Computed values

compound & case & theory & remark & energy of the segregated solute minus that of the solute on a substitutional site in bulk Al [eV] \\
\hline
Si at the Σ5 (310)[001] symmetric tilt grain boundary in fcc Al & substituting for Al 3.0 Å from the boundary plane, one solute atom per 1.01 nm² & r²SCAN & this method missed its lab check & -0.06 \\